Simulation summary

At the HSE12s level, a neutral Cl antisite on the Br site (Cl(Br)) in RuCs2Cl2Br4 (I4/mmm) (36-atom cell) (remark: doubtful) shows a calculated largest spacing between adjacent energy levels near the Fermi level of 1.946 eV and a calculated energy gap between occupied and unoccupied states of 1.946 eV.
According to DD-RSH-CAM, a neutral missing S atom (V(S)) (site 1 of 2) in ordered PbS0.5Se0.25Te0.25 (Pm) (32-atom cell) has a calculated largest spacing between adjacent energy levels near the Fermi level of 0.412 eV and a calculated energy gap between occupied and unoccupied states of 0.412 eV.
At the revM11 level, Zr on the Ta site (Zr(Ta)) in TaVO4 (I4_1md) (1 in 6) (remark: doubtful: the run may have ended in a false, metastable or unconverged electronic or spin state) shows a calculated largest spacing between adjacent energy levels near the Fermi level of 1.004 eV and a calculated energy gap between occupied and unoccupied states of 0.000 eV.
At the HSE06 level, ordered Hg0.5Zn0.5S0.75Se0.25 (Pm) shows a calculated largest spacing between adjacent energy levels near the Fermi level of 1.270 eV and a calculated energy gap between occupied and unoccupied states of 1.270 eV.
At the HSE06 level, Sn on the Bi site (Sn(Bi)) in Cs4Au2AsBi (Amm2) (1 in 4) shows a calculated largest spacing between adjacent energy levels near the Fermi level of 0.731 eV, a calculated energy gap between occupied and unoccupied states of 0.731 eV, a total spin moment per cell of 1 μ_B and a maximum atom-resolved spin moment of 0.198 μ_B.
At the HSE06 level, TlSe-type In0.5Ga0.5Te shows a calculated largest spacing between adjacent energy levels near the Fermi level of 0.292 eV and a calculated energy gap between occupied and unoccupied states of 0.292 eV.
At the r²SCAN+rVV10 level, ordered W0.5Mo0.5Se0.5Te1.5 (P3m1) shows a calculated largest spacing between adjacent energy levels near the Fermi level of 0.415 eV and a calculated energy gap between occupied and unoccupied states of 0.415 eV.
At the MS1 level, Te substituting for Se in Bi2O2Se (I4/mmm) (12.5% Te) shows a calculated largest spacing between adjacent energy levels near the Fermi level of 0.381 eV and a calculated energy gap between occupied and unoccupied states of 0.381 eV.